formula  symmetry  system  theory  net magnetic moment μ [Bohr magnetons per atom]
HfVSe4  P-3m1, No. 164  (0001) plane strained biaxially by +2%  DFT-LDA  0.18
Fe2Co3Ni  P3m1  +3% biaxial strain in the (11-20) plane  DFT-LDA  1.78
V2O2Se  I4_1md, No. 109  external pressure of 4.5 GPa  DFT-LDA  0.00
FeNi3Si2  P-3m1, No. 164  -  WC  0.17